First-principles data

Ag3In4 (C2/m)
functional: SevenNet-0 (machine-learned potential)
lowest q = 0 optical phonon frequency ν_opt (minus sign if imaginary): 42.29 cm^-1

tetragonal InPd6Mg (#123)
functional: HSE06
lowest q = 0 optical phonon frequency ν_opt (minus sign if imaginary): 79.63 cm^-1

trigonal ZrLaSbO6 (#149)
functional: PBEsol
lowest q = 0 optical phonon frequency ν_opt (minus sign if imaginary): 90.15 cm^-1

monoclinic IrTl4S4 (#12)
functional: PBEsol
lowest q = 0 optical phonon frequency ν_opt (minus sign if imaginary): 27.18 cm^-1